Q: What does scalar-relativistic r2SCAN give for an isolated system of one neutral helium atom and one neutral lead atom (lowest-lying state found, central collision (b = 0), energy in the centre-of-mass frame) (remark: not checked against measurements; lacks spin-orbit coupling, which matters here)?
A: The distance of closest approach at 1 eV is 1.817 Å, the distance of closest approach at 3 eV is 1.545 Å, the distance of closest approach at 10 eV is 1.247 Å, the distance of closest approach at 30 eV is 0.984 Å and the distance of closest approach at 100 eV is 0.709 Å.

Q: What does B3LYP-D4/C-PCM give for the third intermediate in the aqueous cleavage of the Si-O bond of SiF3-OSi(OH)F2 (a cluster model of SiO2) by OH⁻ (3 further explicit waters, etchant at 1 mol/L, associative path; at this point: adduct)?
A: The Si–O distance to the leaving group is 1.743 Å.

Q: What does PBEsol on HSE06 geometries give for a Pt-on-Si substitution (Pt_Si) in β-silicon nitride (charge +1, spin 1/2, about Cs symmetry, nucleus: Si with 4 N at 1.71 to 1.74 Å, 3.15 Å from the atom with the most spin) (remark: the isotropic part lacks core polarization)?
A: The isotropic HFCC of ²⁹Si is -7.70 MHz and the anisotropic HF interaction constant b for ²⁹Si (defined by A∥ = a + 2b) is -1.43 MHz.

Q: What does r2SCAN+rVV10 give for the etch step CCl4(g) → CCl3 (on 2 Zr) + Cl (on 1 Zr), where the CCl3 is held only through its Cl, with no bond from its C to the surface (CCl4 breaking its C-Cl bond) on adsorbate-free ZrN(100) (simulation cell with a 1.36 nm² cross-section parallel to the surface) (remark: a far lower form of the product probably exists; its electronic state is in doubt)?
A: The ZPE(product) − ZPE(separated reactants) is -0.05 eV.

Task: estimate the HSE06 on r2SCAN+rVV10 geometries result for a 4-layer stack of InSe in AbbA CaaC AccA CbbC stacking (sites lettered from the bottom, anions in capitals) (remark: not checked against measurements).
Answer: calculated band-gap energy 1.52 eV

Task: estimate the HSE06-D3(BJ)//r2SCAN+rVV10 result for the reaction O-[C2H6ClSi]* + HfCl4 → O-HfCl3* + [C2H6ClSi]Cl at a full inhibitor layer of dichlorodimethylsilane (bound by SiMe2Cl2 + H* → SiC2H6Cl* + HCl; 2.8 per nm²) on amorphous SiO₂ film surface with an areal OH density of 4.1/nm² (cell footprint 1.45 nm²) (remark: not checked against measurements; one patch of a glass that a learned potential made; the slab has a lower form).
Answer: E_TS − E(separated reactants) 1.39 eV, activation barrier from the adsorbed state 2.02 eV, adsorbed-product state energy with respect to the isolated reactants 0.01 eV and energy of the separated products relative to the separated reactants 0.27 eV

Q: What does r2SCAN on r2SCAN+rVV10 geometries give for a C atom (in C4O4W; bonded to O and W, and to 2 Ru of the surface; one of 2 alike) of the adsorbed product of the step W(CO)5* → W(CO)4* + CO* (earlier: W(CO)6 dissociates at its bond to CO) on bare Ru(0001) surface (0.99 nm⁻² coverage) (remark: the product may have lower forms)?
A: The C Bader charge (ground state) is 0.42 e, the C Bader charge (core-hole state, incl. hole charge) is -0.26 e, the screening electrons gained by the adsorbate with the core hole (Bader count, which overstates charge transfer) is 1.08 and the initial-state C 1s CLS range over like atoms (max − min) is 0.06 eV.

Q: What does B2GP-PLYP-D3(BJ)//ωB97X-D3(BJ) give for dissociative ionization of gaseous HfF₄(NH₃) into HfF₃(NH₃) + F⁺ + 2 e⁻ by electron impact (remark: not checked against measurements)?
A: The thermodynamic threshold energy at 0 K is 24.42 eV.